Computed values

| Formula | Symmetry | Functional | Result |
|---|---|---|---|
| In₄Ba₃O₉ | R32, #155 | r2SCAN meta-GGA | K0 121 GPa |
| AlGaNi₄Ti₂ | P4/mmm, #123 | r2SCAN meta-GGA | ε1 at 633 nm 12; imaginary part of the dielectric constant at a wavelength of 633 nm 17 |
| In₂AgPo₃I | Cm, #8 | r2SCAN+rVV10 | average atomic basin volume of silver from Bader analysis 26.6 Å3; average atomic basin volume of indium from Bader analysis 26.8 Å3; average atomic basin volume of polonium from Bader analysis 45.9 Å3; average atomic basin volume of iodine from Bader analysis 49.8 Å3 |
| AgPd₂Mn | P4/mmm, #123 | r2SCAN meta-GGA | d ln μ/d ln V of the magnetic moment μ 0.17; bulk modulus under hydrostatic loading 139 GPa |
| AuIrI4 | C2/c | r2SCAN+rVV10 | E above hull 81 meV/atom; cohesive energy per atom 2.93 eV/atom; crystal density 6.61 g/cm³; heat of formation with spin-orbit effects included -0.030 eV/atom |
| CrMn₂O₄ | C2/c, #15 | r2SCAN+U | calculated energy band gap 1.29 eV |
| Ga₂Mg₄La | Cmmm, #65 | r2SCAN meta-GGA | interband part of Im ε(ω) at a photon energy of 3 eV 14; interband part of Im ε(ω) at a photon energy of 5 eV 4.2 |
| NbCrCaSrO₆ | Pc, #7 | r2SCAN+U | average net Bader charge per Sr atom 1.62 e; average net Bader charge per Ca atom 1.62 e; average net Bader charge per Cr atom 1.90 e; average net Bader charge per Nb atom 2.82 e; average net Bader charge per O atom -1.33 e |
| Ga₂AgMg₂ | P4/mbm, #127 | r2SCAN meta-GGA | Drude plasma energy ħΩ_p 6.22 eV; root mean square (RMS) electron velocity on the Fermi surface 9.75 ×10⁵ m/s; ρλ 13.2 ×10⁻¹⁶ Ω m²; lowest plasma frequency ωp 5.49 eV; largest principal plasma frequency 7.47 eV; product of resistivity and electron mean free path along the most favourable axis 9.82 ×10⁻¹⁶ Ω m² |
| LaZrPt | P4/nmm | r2SCAN meta-GGA | V/N 25.9 Å³/atom |
| IrNa₃Br₆ | P2₁/c, #14 | r2SCAN+rVV10 | average atomic basin volume of sodium from Bader analysis 9.7 Å3; average atomic basin volume of iridium from Bader analysis 16.5 Å3; average atomic basin volume of bromine from Bader analysis 35.1 Å3 |
| Co₁₉Nd₅B₆ | P6/mmm, #191 | r2SCAN meta-GGA | electronic density of states at the Fermi level N(EF) 0.53 per eV per atom |
| PtLa₆Se₃S₂ | C2/m, #12 | r2SCAN+rVV10 | modulus of rigidity (G) 35.3 GPa; E-modulus 91.7 GPa; transverse contraction ratio 0.30; crystal density 6.76 g/cm³; bulk modulus under hydrostatic loading 76.0 GPa; elastic anisotropy index Aᵁ 1.2 |
| Co₃Fe₃Ge₂ | Pmmm, #47 | r2SCAN meta-GGA | Drude plasma energy ħΩ_p 4.34 eV; root mean square (RMS) electron velocity on the Fermi surface 5.34 ×10⁵ m/s; ρλ 15.7 ×10⁻¹⁶ Ω m²; lowest plasma frequency ωp 3.90 eV; largest principal plasma frequency 4.59 eV; product of resistivity and electron mean free path along the most favourable axis 14.0 ×10⁻¹⁶ Ω m² |
| Ni₅As | C2/m, #12 | r2SCAN meta-GGA | K0 196 GPa |
| Ag₄Mg₃Ca₂ | Cmce, #64 | r2SCAN meta-GGA | V/N 22.4 Å³/atom |